Q: What does LAK with a full core hole on r²SCAN geometries give for an O atom (neighbours Ga at 1.82 Å (which has 4 O), Ga at 1.93 Å (5 O), Zn at 1.97 Å (4 O)) in Ga-Zn-O in the amorphous phase (Ga:Zn at. ratio 1:1) (quenched sample no. 6, free of defects, convolved with a 1 eV broadening function, energies calibrated on the observed peak of ZnO) (remark: such values missed their lab check; a learned potential made the glass)?
A: The onset of the O K-edge absorption (where the cross-section reaches 0.25 Mb) is 532.25 eV, the centroid of the O K-edge absorption (over 528 to 548 eV) is 538.89 eV, the peak energy of the O K-edge absorption (1st of 4 peaks) is 534.2 eV, the peak energy of the O K-edge absorption (2nd of 4 peaks) is 536.1 eV, the peak energy of the O K-edge absorption (3rd of 4 peaks) is 538.6 eV and the peak energy of the O K-edge absorption (4th of 4 peaks) is 543.0 eV.

Task: estimate the PBEsol on r²SCAN+rVV10 geometries result for the W(110)/w-Al0.67Sc0.33N(0001)/W(110) capacitor in short circuit (8 cation planes thick, ordered alloy with zigzag chains of the rarer cation, bcc W strained to fit the film, abrupt single-domain model, with 1 N added for each outermost cation at its top interface) (remark: not checked against measurements; an electrode reconstructed).
Answer: difference between the polarities in the two interfaces' mean electron barrier (polarized up minus down) -0.31 eV and energy difference between the polarities (polarized up minus down) -2.43 J/m²